Simulation summary

r2SCAN run on Hf2TaPt6 (010) surface (space group #63) finished: E_vac − EF = 4.58 eV
r2SCAN run on PrHg6 (001) surface (space group #123) finished: E_vac − EF = 3.61 eV
r2SCAN run on MnP-type PtGe (101) surface finished: E_vac − EF = 5.02 eV
r2SCAN run on Ca3Rh5In (01-11) surface (space group #164) finished: E_vac − EF = 3.43 eV